At the mBEEF level, 2H-MoS2 in P63/mmc (at 2 GPa) (remark: doubtful: it includes the strain energy of another functional's geometry) shows an enthalpy relative to the 1T phase of -316.6 meV atom⁻¹.